Calculated properties

gersdorffite (NiAsS) (P2₁3, cubic), spin-unpolarized by r²SCAN => formation enthalpy -0.38 eV atom⁻¹